Task: estimate the DFT (r2SCAN) result for Zr12AlSi5C6 in P-62m (on the lattice of Nb12AlSi5C6).
Answer: electronic density of states near the Fermi level (within about 0.4 eV) 0.311 states/eV per atom